DFT results

CuZn4PS3 (space group No. 156); r2SCAN, without spin-orbit coupling, averaged at 300 K; average hole effective mass 0.27 m₀
Ca2YAg3Pb3 (space group No. 187); GGA-PBEsol; magnetic moment per atom 0.00 μB/atom
KI2O5F (space group Cm); r2SCAN+rVV10; magnetic moment per atom 0.00 μB/atom
NaAuTe2 (space group No. 12); HSE06; computed energy gap 0.00 eV
BaLa2Te4 (space group No. 10); r2SCAN+rVV10; ρ_calc 5.14 g cm⁻³; E_compound − E_competing phases 89 meV/atom; cohesive energy (E_coh) 4.83 eV atom⁻¹
Na3Bi4Sb (space group No. 123); r2SCAN+rVV10, for the best-conducting or the mean polarisation; Epl of the lowest plasmon mode (best-conducting or average polarization) 4.49 eV
BiNbS2 (space group No. 187); rev-vdW-DF2; cell volume per atom 21.8 Å3/atom
CaHg2 (space group P6/mmm); PBEsol with the coupling to phonons; Sommerfeld constant γ 5.00 mJ/(mol K²)